Simulation summary

A (201̄)-oriented surface of BiO₂ (bismuth dioxide) in C2/c, #15 (terminated by a half-occupied layer of Bi over 2 O) was studied in r2SCAN, where its calculated Eg(surface) equals 0.61 eV.